{"compound": "Al₂PAs", "space_group": "P3m1", "system": "(0001) plane strained biaxially by +1%", "method": "MACE-MPA-0 (machine-learned potential)", "remark": "without LO-TO splitting", "maximum zone-center phonon frequency (no LO-TO splitting) [cm⁻¹]": 376}